Q: What does r²SCAN give for 4H-SiC (space group P6₃mc) in which Sn replaces 6.25% of the C atoms (3.0×10²¹ cm⁻³) (neutral dopant in a periodic supercell, hexagonal site with 4 Si neighbors, undoped r2SCAN lattice parameters, 3m site symmetry, without SOC) (remark: not checked against measurements; another form is close in energy, and other methods may prefer it; the doped cell is a semimetal)?
A: The calculated mean energy of the second-lowest impurity band in the gap (above the valence band edge) is 1.96 eV, the calculated bottom of the second-lowest impurity band in the gap (above the valence band edge) is 1.26 eV, the calculated top of the second-lowest impurity band in the gap (above the valence band edge) is 3.03 eV, the filling of the second-lowest impurity band in the gap is 83 %, the share on Sn of the second-lowest impurity band in the gap is 33 % and the share on Sn's neighbors of the second-lowest impurity band in the gap is 24 %.

Task: estimate the r²SCAN result for bulk ZnO (P63mc) in which selenium occupies 6.25% of the oxygen positions (impurity density 2.6×10²¹ cm⁻³) (neutral dopants arranged periodically, fixed undoped r2SCAN cell, without spin-orbit interaction) (remark: not checked against measurements; the valence band edge is ill-defined).
Answer: calculated mean energy of the second-lowest impurity band in the gap (above the valence band edge) 0.35 eV, calculated bottom of the second-lowest impurity band in the gap (above the valence band edge) -0.040 eV, calculated top of the second-lowest impurity band in the gap (above the valence band edge) 0.66 eV, filling of the second-lowest impurity band in the gap 100 %, share on Se of the second-lowest impurity band in the gap 31 % and share on Se's neighbors of the second-lowest impurity band in the gap 25 %